{"compound": "tetragonal AlPaCl8", "space_group": "#82", "method": "r2SCAN", "density [g cm⁻³]": 3.07, "formation energy with respect to competing phases [meV per atom]": 8, "E_coh per atom [eV/atom]": 4.01}
{"compound": "rhombohedral Ge4TeSe3", "space_group": "#166", "method": "r2SCAN+rVV10", "density [g cm⁻³]": 5.42, "formation energy with respect to competing phases [meV per atom]": 6, "E_coh per atom [eV/atom]": 3.55}
{"compound": "Hf2Nb3Si4", "space_group": "Pnma", "method": "r2SCAN", "density [g cm⁻³]": 8.41, "formation energy with respect to competing phases [meV per atom]": 8, "E_coh per atom [eV/atom]": 6.49, "DOS at E_F [per eV per atom]": 0.36}
{"compound": "tetragonal CeBiOS2", "space_group": "#129", "method": "r2SCAN+rVV10", "density [g cm⁻³]": 6.57, "formation energy with respect to competing phases [meV per atom]": 6, "E_coh per atom [eV/atom]": 5.13, "DOS at E_F [per eV per atom]": 0.73}
{"compound": "Li3Bi(C6H4O3N)4·4H2O", "space_group": "P1", "method": "r2SCAN+D4", "density [g cm⁻³]": 2.01}
{"compound": "CsCuTeS7", "space_group": "P-1", "method": "r2SCAN+rVV10", "density [g cm⁻³]": 3.21, "formation energy with respect to competing phases [meV per atom]": 83, "E_coh per atom [eV/atom]": 3.14}
{"compound": "CuTcO4", "space_group": "P3121", "method": "r2SCAN+U+rVV10", "density [g cm⁻³]": 4.15, "formation energy with respect to competing phases [meV per atom]": 41}
{"compound": "rhombohedral RhPt2Sn4", "space_group": "#166", "method": "r2SCAN", "density [g cm⁻³]": 10.98, "formation energy with respect to competing phases [meV per atom]": 32, "E_coh per atom [eV/atom]": 4.72, "DOS at E_F [per eV per atom]": 0.34}
{"compound": "trigonal Ti6TaV7S26", "space_group": "#147", "method": "r2SCAN", "density [g cm⁻³]": 3.62, "formation energy with respect to competing phases [meV per atom]": 35, "E_coh per atom [eV/atom]": 4.92}
{"compound": "rhombohedral Ti4GeC3", "space_group": "#166", "method": "r2SCAN", "density [g cm⁻³]": 5.28, "formation energy with respect to competing phases [meV per atom]": 31, "E_coh per atom [eV/atom]": 6.61, "DOS at E_F [per eV per atom]": 0.26}
{"compound": "monoclinic AlMo3Si2ON8H3", "space_group": "#8", "method": "r2SCAN+D4", "density [g cm⁻³]": 4.75, "formation energy with respect to competing phases [meV per atom]": 48}
{"compound": "tetragonal AgCdZnAlS4", "space_group": "#82", "method": "r2SCAN+rVV10", "density [g cm⁻³]": 4.27, "formation energy with respect to competing phases [meV per atom]": 6, "E_coh per atom [eV/atom]": 3.66}
{"compound": "orthorhombic NbPS", "space_group": "#71", "method": "r2SCAN", "density [g cm⁻³]": 5.28, "formation energy with respect to competing phases [meV per atom]": 42, "E_coh per atom [eV/atom]": 5.22, "DOS at E_F [per eV per atom]": 0.46, "measured": "density 5.29 g/cm³ (powder)"}
{"compound": "Ti3Cu4Sn4", "space_group": "P-42m", "method": "r2SCAN", "density [g cm⁻³]": 6.80, "formation energy with respect to competing phases [meV per atom]": 37, "E_coh per atom [eV/atom]": 4.02}
{"compound": "rhombohedral Cs2ZrTe3O12", "space_group": "#166", "method": "r2SCAN", "density [g cm⁻³]": 5.56, "formation energy with respect to competing phases [meV per atom]": -101, "E_coh per atom [eV/atom]": 4.45}
{"compound": "Na2SnGeP2", "space_group": "Pmn21", "method": "r2SCAN+rVV10", "density [g cm⁻³]": 3.57, "formation energy with respect to competing phases [meV per atom]": 19, "E_coh per atom [eV/atom]": 3.18}
{"compound": "orthorhombic Sc3InO6", "space_group": "#54", "method": "r2SCAN", "density [g cm⁻³]": 4.70, "formation energy with respect to competing phases [meV per atom]": 16, "E_coh per atom [eV/atom]": 6.49}
{"compound": "monoclinic Co9Ti3Si16B2O50", "space_group": "#8", "method": "r2SCAN+U+rVV10", "density [g cm⁻³]": 3.13, "formation energy with respect to competing phases [meV per atom]": 117}
{"compound": "Sc2BiO", "space_group": "P4/nmm", "method": "r2SCAN+rVV10", "density [g cm⁻³]": 7.05, "formation energy with respect to competing phases [meV per atom]": 41, "E_coh per atom [eV/atom]": 5.51, "DOS at E_F [per eV per atom]": 0.45}
{"compound": "cubic germanium monosulfide", "space_group": "#198", "method": "r2SCAN+rVV10", "density [g cm⁻³]": 3.88, "formation energy with respect to competing phases [meV per atom]": 66, "E_coh per atom [eV/atom]": 3.80, "measured": "GeS (Pnma): cohesive energy 715 kJ/mol (heats of formation); GeS (amorphous): density 3.31 g/cm³ (freshly precipitated powder)"}
{"compound": "rhombohedral SrCu2Ga", "space_group": "#166", "method": "r2SCAN", "density [g cm⁻³]": 5.70, "formation energy with respect to competing phases [meV per atom]": -19, "E_coh per atom [eV/atom]": 3.38, "DOS at E_F [per eV per atom]": 0.45}
{"compound": "cubic Ti16Ru15Sb", "space_group": "#225", "method": "r2SCAN", "density [g cm⁻³]": 8.51, "formation energy with respect to competing phases [meV per atom]": 60, "E_coh per atom [eV/atom]": 6.13, "DOS at E_F [per eV per atom]": 0.35}
{"compound": "tetragonal ZrFe4Al8", "space_group": "#139", "method": "r2SCAN", "density [g cm⁻³]": 4.81, "formation energy with respect to competing phases [meV per atom]": -30, "E_coh per atom [eV/atom]": 4.46, "DOS at E_F [per eV per atom]": 0.42}
{"compound": "monoclinic Ti6O11", "space_group": "#12", "method": "r2SCAN", "density [g cm⁻³]": 4.07, "formation energy with respect to competing phases [meV per atom]": 15, "E_coh per atom [eV/atom]": 6.76, "DOS at E_F [per eV per atom]": 0.15, "measured": "Ti6O11 (P-1): cohesive energy 6.5652 eV per atom (0 K)"}
{"compound": "hexagonal LiZr2TaC2S2", "space_group": "#186", "method": "r2SCAN", "density [g cm⁻³]": 6.62, "formation energy with respect to competing phases [meV per atom]": 40, "E_coh per atom [eV/atom]": 6.55, "DOS at E_F [per eV per atom]": 0.11}
{"compound": "orthorhombic TbPdGa", "space_group": "#62", "method": "r2SCAN", "density [g cm⁻³]": 9.47, "formation energy with respect to competing phases [meV per atom]": -37, "DOS at E_F [per eV per atom]": 0.54}
{"compound": "rhombohedral PdPt3Sc4O14", "space_group": "#166", "method": "PBEsol", "density [g cm⁻³]": 7.71, "formation energy with respect to competing phases [meV per atom]": -2}
{"compound": "monoclinic K2InCr2HfSe8", "space_group": "#12", "method": "r2SCAN", "density [g cm⁻³]": 4.68, "formation energy with respect to competing phases [meV per atom]": 33, "E_coh per atom [eV/atom]": 3.79, "DOS at E_F [per eV per atom]": 0.44}
{"compound": "Ti10V2Mo4N15", "space_group": "I4/mmm", "method": "r2SCAN", "density [g cm⁻³]": 6.47, "formation energy with respect to competing phases [meV per atom]": 41, "E_coh per atom [eV/atom]": 6.35, "DOS at E_F [per eV per atom]": 0.43}
{"compound": "orthorhombic SrIrO3", "space_group": "#62", "method": "r2SCAN", "density [g cm⁻³]": 7.99, "formation energy with respect to competing phases [meV per atom]": 53, "E_coh per atom [eV/atom]": 5.28, "DOS at E_F [per eV per atom]": 0.38}
{"compound": "BaPtAs2", "space_group": "Cmcm", "method": "r2SCAN", "density [g cm⁻³]": 8.52, "formation energy with respect to competing phases [meV per atom]": 27, "E_coh per atom [eV/atom]": 4.33, "DOS at E_F [per eV per atom]": 0.32}
{"compound": "trigonal Tl2Sc6Sb3Te6", "space_group": "#162", "method": "r2SCAN", "density [g cm⁻³]": 5.75, "formation energy with respect to competing phases [meV per atom]": 24, "E_coh per atom [eV/atom]": 4.04, "DOS at E_F [per eV per atom]": 0.16}